Computed values

We ran transition-state theory on optB88-vdW//r2SCAN+rVV10 (no better than guessing on published processes) on the initial uptake of bis(acetylacetonato)dicarbonylruthenium after the inhibitor aniline (100 Pa; a layer with a one-molecule gap in each cell wherever it stays) on bare Ru(0001) vs. a-SiO2 (4.1 OH/nm²) (precursor at 10 Pa) (remark: r2SCAN+rVV10 missed its lab check on sticking probabilities; first steps on ideal surfaces, not a film's selectivity; one patch of a glass that a learned potential made; the limits are for a further step that takes 1 s or no time; the slab has a lower form; this approach missed its lab check on selectivity; uptake on Ru(0001) may be too high; uptake on SiO2 is rough) and found that its lower bound on log10(r_uptake on Ru(0001) / r_uptake on SiO2) at 150 °C is 0.0 and its upper bound on log10 of the uptake-rate ratio, Ru(0001) to SiO2, at 150 °C is 7.6.